Task: estimate the LAK + Boltzmann transport with a constant relaxation time result for SrNb4O6 (P4/mmm, no. 123) (r2SCAN structure) (remark: the same calculation in r2SCAN missed its lab check on Hall coefficients for a constant mean free path; the mean Hall coefficient's sign depends on the scattering that is assumed; so anisotropic that a polycrystal's value can lie far from the mean; numerically unsure, as it hardly conducts in one direction).
Answer: initial slope dρ_H/dB of the ordinary Hall resistivity for B ∥ a at 295 K (negative if electron-like) -3.12 ×10⁻¹⁰ m³/C, low-field ordinary Hall coefficient R_H at 295 K for B ∥ c -2.64 ×10⁻¹⁰ m³/C and ordinary Hall effect (OHE) coefficient averaged over orientations at 295 K (weak field, negative for electrons) -2.96 ×10⁻¹⁰ m³/C

Task: estimate the LAK + Boltzmann transport with a constant relaxation time result for La3Pd4 (R-3, no. 148) (r2SCAN structure) (remark: the same calculation in r2SCAN missed its lab check on Hall coefficients for a constant mean free path; the mean Hall coefficient's sign depends on the scattering that is assumed; so anisotropic that a polycrystal's value can lie far from the mean).
Answer: initial slope dρ_H/dB of the ordinary Hall resistivity for B ∥ a at 295 K (negative if electron-like) 1.13 ×10⁻¹⁰ m³/C, low-field ordinary Hall coefficient R_H at 295 K for B ∥ c 5.88 ×10⁻¹⁰ m³/C and ordinary Hall effect (OHE) coefficient averaged over orientations at 295 K (weak field, negative for electrons) 2.71 ×10⁻¹⁰ m³/C

Q: What does r2SCAN+SOC + Boltzmann transport with a constant relaxation time give for LaAuGe (P6_3mc, no. 186) (r2SCAN structure) (remark: the same calculation in r2SCAN missed its lab check on Hall coefficients for a constant mean free path; the mean Hall coefficient's sign depends on the scattering that is assumed; so anisotropic that a polycrystal's value can lie far from the mean)?
A: The initial slope dρ_H/dB of the ordinary Hall resistivity for B ∥ a at 295 K (negative if electron-like) is 66.6 ×10⁻¹⁰ m³/C, the low-field ordinary Hall coefficient R_H at 295 K for B ∥ c is 87.3 ×10⁻¹⁰ m³/C and the ordinary Hall effect (OHE) coefficient averaged over orientations at 295 K (weak field, negative for electrons) is 73.5 ×10⁻¹⁰ m³/C.

Q: What does PBEsol + Boltzmann transport with a constant relaxation time give for BiRe2O6 (C2/c, no. 15) (r2SCAN structure, axes b < c < a) (remark: the same calculation in r2SCAN missed its lab check on Hall coefficients for a constant mean free path; so anisotropic that a polycrystal's value can lie far from the mean)?
A: The ordinary Hall effect (OHE) coefficient averaged over orientations at 295 K (weak field, negative for electrons) is -4.85 ×10⁻¹⁰ m³/C.